DFT results

[LDA] Ga2Al3O8 [C2/m], S substituting for O (site 1 of 3), 1 in 16: density of states N(E) averaged over approximately E_F ± 0.4 eV = 0.334 states/eV per atom
[LDA] Ni2CuAgInSn [Amm2]: density of states N(E) averaged over approximately E_F ± 0.4 eV = 0.481 states/eV per atom
[r²SCAN] Y5Bi4S [I4/m, no. 87]: density of states N(E) averaged over approximately E_F ± 0.4 eV = 0.256 states/eV per atom
[r²SCAN] TiS (titanium(II) sulfide) [P-6m2, no. 187], Mo at the Ti position, 1 of 18 replaced: density of states N(E) averaged over approximately E_F ± 0.4 eV = 0.351 states/eV per atom
[LDA] Mg5Ga2 [C2/c]: density of states N(E) averaged over approximately E_F ± 0.4 eV = 0.333 states/eV per atom
[MS0] Zr3O [R-3c, no. 167], S at the O position, 1 of 8 replaced: density of states N(E) averaged over approximately E_F ± 0.4 eV = 0.573 states/eV per atom
[HISS] Ta12V [R-3m, no. 166]: density of states N(E) averaged over approximately E_F ± 0.4 eV = 0.572 states/eV per atom
[r2SCAN+rVV10] Ti4NbNi3Ge4 [Pm], neutral Ni vacancy (3-fold site), 24-atom cell: density of states N(E) averaged over approximately E_F ± 0.4 eV = 0.673 states/eV per atom
[HSEsol] Ta3MoGa2C2 [P3m1], Pb substituting for Ga (next to 6 Ga and 6 Ta), 1 in 8: density of states N(E) averaged over approximately E_F ± 0.4 eV = 0.329 states/eV per atom
[rVV10] Hf3Ti2In3 [P63/mcm, no. 193]: density of states N(E) averaged over approximately E_F ± 0.4 eV = 1.069 states/eV per atom
[r²SCAN] WReSeS3, sheet: density of states N(E) averaged over approximately E_F ± 0.4 eV = 0.398 states/eV per atom
[PBEsol+SOC] CoNiCu2 [P3m1], Ga substituting for Ni (next to 3 Co, 3 Cu and 6 Ni), 25% Ga: density of states N(E) averaged over approximately E_F ± 0.4 eV = 0.772 states/eV per atom, cell spin magnetic moment = 6.636 μB, largest single-site spin moment (m_max) = 1.663 μB, largest magnitude of the atomic orbital moment μ_L = 0.082 μB
[GGA-PBEsol] PuRuB4 [Cmmm, no. 65], Sc at the Pu position, 1 of 4 replaced (remark: not the ground state): density of states N(E) averaged over approximately E_F ± 0.4 eV = 0.705 states/eV per atom, degree of spin polarisation around E_F = 63.17 %, cell spin magnetic moment = 13.37 μB, largest single-site spin moment (m_max) = 4.077 μB
[GGA-PBEsol] BaMg6Zn4 [P-6m2, no. 187]: density of states N(E) averaged over approximately E_F ± 0.4 eV = 0.412 states/eV per atom
[r2SCAN+D3(BJ)-ATM] Ba5InAl5 [P-6m2, no. 187], Sn at the Al position (4-fold site), 1 of 15 replaced: density of states N(E) averaged over approximately E_F ± 0.4 eV = 0.590 states/eV per atom
[r²SCAN] Sc3Ni7P4 [C2/m, no. 12], Pt at the Ni position (site 2 of 4), 1 of 14 replaced: density of states N(E) averaged over approximately E_F ± 0.4 eV = 0.563 states/eV per atom
[r²SCAN] ZrNbV2Ge2 [P4mm, no. 99]: density of states N(E) averaged over approximately E_F ± 0.4 eV = 0.464 states/eV per atom
[HSE] RuCo5Al6 [Cmmm]: density of states N(E) averaged over approximately E_F ± 0.4 eV = 0.138 states/eV per atom
[BLYP+SOC] MgNi2AsO6 [R3, no. 146], neutral Ni vacancy (site 2 of 2), 40-site supercell: density of states N(E) averaged over approximately E_F ± 0.4 eV = 0.198 states/eV per atom, cell spin magnetic moment = 7.955 μB, largest single-site spin moment (m_max) = 1.364 μB, largest magnitude of the atomic orbital moment μ_L = 0.094 μB
[LDA] Cu3Pd5Sn3 [Cm, no. 8]: density of states N(E) averaged over approximately E_F ± 0.4 eV = 0.363 states/eV per atom
[BEEF-vdW] Co8PdS8 [I4/mmm, no. 139], Zn at the Co position, 1 of 16 replaced: density of states N(E) averaged over approximately E_F ± 0.4 eV = 0.617 states/eV per atom
[r2SCAN+rVV10] Co6Ga5Ge [Cmmm, no. 65], neutral Co vacancy (next to 6 Co, 6 Ga and 2 Ge), 36-site supercell: density of states N(E) averaged over approximately E_F ± 0.4 eV = 0.445 states/eV per atom, degree of spin polarisation around E_F = 18.43 %, cell spin magnetic moment = 7.996 μB, largest single-site spin moment (m_max) = 0.821 μB
[BEEF-vdW] ordered Ge0.75Si0.25 [R-3, no. 148]: density of states N(E) averaged over approximately E_F ± 0.4 eV = 0.179 states/eV per atom
[WC] Y3WO7 [C2221], neutral W vacancy, 44-atom cell: density of states N(E) averaged over approximately E_F ± 0.4 eV = 0.393 states/eV per atom
[HISS] Fe3Co4 [R-3m, no. 166]: density of states N(E) averaged over approximately E_F ± 0.4 eV = 0.187 states/eV per atom, degree of spin polarisation around E_F = -5.50 %, largest single-site spin moment (m_max) = 3.324 μB
[vdW-DF3-opt1] SrMg2In9 [P4/mmm]: density of states N(E) averaged over approximately E_F ± 0.4 eV = 0.467 states/eV per atom
[r²SCAN] Ti2IrNiCu2Al2 [P-4m2], neutral Ni-on-Cu antisite (site 2 of 2), 32-atom cell: density of states N(E) averaged over approximately E_F ± 0.4 eV = 0.557 states/eV per atom
[r2SCAN+D4] La8P4Se2S [C2/m, no. 12]: density of states N(E) averaged over approximately E_F ± 0.4 eV = 0.547 states/eV per atom, formation energy referenced to the C2/m phases of La8P4S3 and La8P4Se3 = 6.535 meV atom⁻¹
[SG4] YRhGa [Pnma, no. 62]: density of states N(E) averaged over approximately E_F ± 0.4 eV = 0.613 states/eV per atom
[r²SCAN] Mg3CrPt12 [P4/mmm, no. 123]: density of states N(E) averaged over approximately E_F ± 0.4 eV = 0.814 states/eV per atom, degree of spin polarisation around E_F = 12.16 %, largest single-site spin moment (m_max) = 3.116 μB
[HSEsol] Y6SbTe3S2 [C2/m]: density of states N(E) averaged over approximately E_F ± 0.4 eV = 0.346 states/eV per atom
[r²SCAN] Hf2Zn3Ga [Pmm2]: density of states N(E) averaged over approximately E_F ± 0.4 eV = 0.403 states/eV per atom